First-principles data

1. a-InGaZnO4, Zn atom (bonded to 4 O; 3.48 Å from the defect) at interstitial H (charge -1; as H on metal; nearest metals Ga at 1.8 Å, In at 2.0 Å, Ga at 2.9 Å, In at 2.9 Å and In at 3.0 Å): HSE06 on r2SCAN geometries (remark: such values missed their lab check; a learned potential made the glass; usually not the lowest form at this charge) nuclear quadrupole coupling constant C_Q of ⁶⁷Zn -26.6 MHz